We ran r2SCAN+U on V_{Ni} (q = 0) in spinel Ni2GeO4 and found that its net moment change per monovacancy (ΔM_vac) is 2.43 μB.
When V_{N} (q = 0) in eta-carbide-type Co3Mo3N is calculated with PBEsol, the net moment change per monovacancy (ΔM_vac) is -3.14 μB.
When V_{O} (q = 0) in Ta2UO7 (Imma) is calculated with r2SCAN+U, the net moment change per monovacancy (ΔM_vac) is 0.00 μB.
When V_{O} (q = 0) in Ru2Ba3O9 (R-3m) is calculated with r²SCAN, the net moment change per monovacancy (ΔM_vac) is 0.23 μB.